Simulation summary

When the neutral nitrogen vacancy (site 2 of 3) in monoclinic NbHf6C4N3 [Cm] (42-atom supercell) is calculated with DFT (PBEsol), the average DOS within approximately ±0.4 eV of the Fermi level is 0.221 states/eV per atom.
When a neutral germanium-on-niobium antisite in rhombohedral Mn3Nb2Ge [R-3m] (24-atom supercell) is calculated with HSEsol, the average DOS within approximately ±0.4 eV of the Fermi level is 0.599 states/eV per atom, the spin polarization near EF is 18.19 % and the largest on-site spin moment is 3.511 Bohr magnetons.
We ran r2SCAN-L on tetragonal Ir4Ta4SrBa3 [I4mm] and found that its average DOS within approximately ±0.4 eV of the Fermi level is 0.847 states/eV per atom.
When a neutral Co vacancy in TiCo2B4 [Immm] (35-atom cell) is calculated with r2SCAN meta-GGA, the average DOS within approximately ±0.4 eV of the Fermi level is 0.409 states/eV per atom.